| formula | case | method | remark | result |
|---|---|---|---|---|
| amorphous In-Ga-Zn-O (In:Ga:Zn = 3:2:1) | Ga atom (bonded to 4 O; 3.14 Å from the defect) at interstitial H (charge -1; as a hydroxyl; nearest metals Zn at 2.2 Å, Zn at 2.4 Å, Zn at 2.5 Å, In at 3.0 Å and In at 3.1 Å) | LAK on r2SCAN geometries | such values missed their lab check; a learned potential made the glass; the structure isn't a minimum in HSE06; it may ionize in a larger cell; metals trap two of the electrons, and in HSE06 such forms are almost never as stable as charge +1 | C_Q (e²qQ/h) of ⁷¹Ga 14.2 MHz |
| amorphous form of InGaZnO₄ | Ga atom (bonded to 5 O; to 4 O without the defect; 3.21 Å from the defect) at an O vacancy with one H 2.6 Å away (charge -1; as H on metal; the missing O was bonded to 1 In, 1 Ga and 1 Zn; the metals nearest to the vacant site are In at 1.5 Å, Ga at 1.6 Å, Ga at 2.6 Å, Ga at 3.5 Å and Ga at 3.6 Å) | r2SCAN | such values missed their lab check; a learned potential made the glass; the structure isn't a minimum in HSE06; metals trap two of the electrons, and in HSE06 such forms are almost never as stable as charge +1 | C_Q (e²qQ/h) of ⁷¹Ga 12.7 MHz; quadrupolar asymmetry 0.42 |
| amorphous Ga-Zn oxide (Ga:Zn = 5:1) | Ga atom (bonded to 5 O at 1.86 to 2.10 Å), defect-free, quenched sample 4 | r2SCAN | such values missed their lab check; a learned potential made the glass; the sign means little, as η is near 1 | C_Q (e²qQ/h) of ⁷¹Ga -8.4 MHz; quadrupolar asymmetry 0.92 |
| amorphous Ga-Zn-O with Ga:Zn = 2:1 | Ga atom (bonded to 5 O at 1.87 to 2.16 Å), melt-quench model no. 8, without defects | HSE06 on r2SCAN geometries | such values missed their lab check; a learned potential made the glass | C_Q (e²qQ/h) of ⁷¹Ga -3.4 MHz |